Computed values

[PBE0-D3(BJ)//ωB97X-D3(BJ)] gas-phase dissociative electron attachment e⁻ + CMe4 → tBu + CH3⁻, parent molecule: neopentane (remark: not checked against measurements): 0 K thermochemical threshold energy = 3.54 eV
[ωB97M-V//ωB97X-D3(BJ)] e + SOCl2 → O + SCl2+ + 2e (dissociative ionization, gas phase) (remark: not checked against measurements): 0 K thermochemical threshold energy = 13.74 eV
[B2GP-PLYP-D3(BJ)//ωB97X-D3(BJ)] gas-phase dissociative electron attachment e⁻ + SnMe3(acac) → SnMe2(acac)⁻ (rearranged) + CH3, acac: acetylacetonato (remark: not checked against measurements): 0 K thermochemical threshold energy = 0.54 eV
[r²SCAN-D4//ωB97X-D3(BJ)] gas-phase dissociative electron attachment e⁻ + MoCl2(OMe) → MoCl(OMe) + Cl⁻ (remark: not checked against measurements): 0 K thermochemical threshold energy = 0.71 eV